Computed values

DFT-r2SCAN gives tetragonal LaZrTiIr2 [I-4m2] an electric field gradient Vzz at La of 8.00 ×10²¹ V/m², an EFG asymmetry parameter η at the La site of 0.00, an absolute value of eQV_zz/h at the lanthanum nucleus of 39.8 MHz, a highest NQR transition frequency for La of 8.54 MHz, an electric field gradient Vzz at Zr of 9.97 ×10²¹ V/m² and an EFG asymmetry parameter η at the Zr site of 0.00.
r2SCAN+U gives monoclinic MgV2O2F6 [C2] an electric field gradient Vzz at Mg of 2.71 ×10²¹ V/m², an EFG asymmetry parameter η at the Mg site of 0.37, an absolute value of eQV_zz/h at the magnesium nucleus of 13.1 MHz, a highest NQR transition frequency for Mg of 3.82 MHz, an electric field gradient Vzz at V of 2.33 ×10²¹ V/m² and an EFG asymmetry parameter η at the V site of 0.75.
DFT-r2SCAN predicts that orthorhombic LiRhGeO4 [Imma] has an electric field gradient Vzz at Li of -0.025 ×10²¹ V/m², an EFG asymmetry parameter η at the Li site of 0.81, an absolute value of eQV_zz/h at the lithium nucleus of 0.024 MHz, a highest NQR transition frequency for Li of 0.013 MHz, an electric field gradient Vzz at Rh of 1.88 ×10²¹ V/m² and an EFG asymmetry parameter η at the Rh site of 0.93.
DFT-r2SCAN predicts that triclinic SrMgSn(PO4)2 [P-1] has an electric field gradient Vzz at Sr of 8.61 ×10²¹ V/m², an EFG asymmetry parameter η at the Sr site of 0.81, an absolute value of eQV_zz/h at the strontium nucleus of 63.5 MHz, a highest NQR transition frequency for Sr of 10.0 MHz, an electric field gradient Vzz at Mg of 2.17 ×10²¹ V/m² and an EFG asymmetry parameter η at the Mg site of 0.61.
r2SCAN+rVV10 gives tetragonal Ag2BeSnSe4 [I-4] an electric field gradient Vzz at Be of 0.023 ×10²¹ V/m², an EFG asymmetry parameter η at the Be site of 0.00, an absolute value of eQV_zz/h at the beryllium nucleus of 0.030 MHz, a highest NQR transition frequency for Be of 0.015 MHz, an electric field gradient Vzz at Sn of -1.00 ×10²¹ V/m² and an EFG asymmetry parameter η at the Sn site of 0.00.
DFT-r2SCAN predicts that tetragonal CaAg2PuS4 [I-4m2] has an electric field gradient Vzz at Ca of 1.32 ×10²¹ V/m², an EFG asymmetry parameter η at the Ca site of 0.02, an absolute value of eQV_zz/h at the calcium nucleus of 1.31 MHz and a highest NQR transition frequency for Ca of 0.280 MHz.
DFT-r2SCAN gives V11Cr [Cmmm] an electric field gradient Vzz at Cr of -0.23 ×10²¹ V/m², an EFG asymmetry parameter η at the Cr site of 0.99, an absolute value of eQV_zz/h at the chromium nucleus of 0.850 MHz and a highest NQR transition frequency for Cr of 0.490 MHz.
DFT-r2SCAN predicts that tetragonal CaScIr [P4/nmm] has an electric field gradient Vzz at Ca of 0.12 ×10²¹ V/m², an EFG asymmetry parameter η at the Ca site of 0.00, an absolute value of eQV_zz/h at the calcium nucleus of 0.116 MHz, a highest NQR transition frequency for Ca of 0.025 MHz, an electric field gradient Vzz at Sc of 0.67 ×10²¹ V/m² and an EFG asymmetry parameter η at the Sc site of 0.00.
DFT-r2SCAN predicts that tetragonal Pu2TcIn [P4/mmm] has an electric field gradient Vzz at Tc of 9.89 ×10²¹ V/m², an EFG asymmetry parameter η at the Tc site of 0.00, an absolute value of eQV_zz/h at the technetium nucleus of 30.8 MHz, a highest NQR transition frequency for Tc of 5.14 MHz, an electric field gradient Vzz at In of -14.6 ×10²¹ V/m² and an EFG asymmetry parameter η at the In site of 0.00.
r2SCAN+rVV10 predicts that hexagonal BaAgBi [P6_3/mmc] has an electric field gradient Vzz at Bi of -36.5 ×10²¹ V/m², an EFG asymmetry parameter η at the Bi site of 0.00, an absolute value of eQV_zz/h at the bismuth nucleus of 373 MHz and a highest NQR transition frequency for Bi of 62.1 MHz.
DFT-r2SCAN gives hexagonal Ba2SrGa2Al3 [P6_3/mmc] an electric field gradient Vzz at Al of 0.82 ×10²¹ V/m², an EFG asymmetry parameter η at the Al site of 0.16, an absolute value of eQV_zz/h at the aluminum nucleus of 2.91 MHz and a highest NQR transition frequency for Al of 0.868 MHz.
r2SCAN+rVV10 predicts that NiCo3Se8 [C2/m] has an electric field gradient Vzz at Ni of 1.35 ×10²¹ V/m², an EFG asymmetry parameter η at the Ni site of 0.30, an absolute value of eQV_zz/h at the nickel nucleus of 5.29 MHz and a highest NQR transition frequency for Ni of 2.69 MHz.